DFT results

compound	space group	system	method	remark	lattice thermal conductivity κL at 300 K including only the force-constant perturbation of the defect [W/(m·K)]
β-gallium oxide	C2/m	substitutional Sn impurity at the Ga site (Sn_Ga), 1×10²⁰ defects per cm³ on octahedral gallium sites, each of charge +1, ignoring scattering by free electrons and holes, mean over crystal directions	r²SCAN + T-matrix and Boltzmann transport	this method missed its lab check on dopants that give free carriers; the defect's scattering is probably a little low	18.1